Calculated properties

At the DFT (PBEsol) level, O4ScTa (Cmmm) shows a unit-cell edge length a of 6.648 Å, a lattice parameter b of 6.844 Å, a cell length c of 3.107 Å, a ρ of 6.810 g/cm3, an average distance from each atom to its closest neighbor of 1.994 Å and a shortest interatomic distance d_min of 1.956 Å.